DFT results

1. CaCuVTe3 (P2_1/m): r2SCAN+rVV10 average vibrational frequency of the calcium atoms 142 cm⁻¹, average vibrational frequency of the copper atoms 116 cm⁻¹, average vibrational frequency of the vanadium atoms 166 cm⁻¹, average vibrational frequency of the tellurium atoms 104 cm⁻¹
2. Cs2NpBr6 (Fm-3m): r2SCAN+rVV10 specific heat at constant volume at 298 K 0.224 J/(g K)